We ran PBEsol on r²SCAN geometries on the intrinsic SF on (111) in cubic beryllium telluride (F-43m, No. 216) and found that its fault energy is 16.1 mJ/m².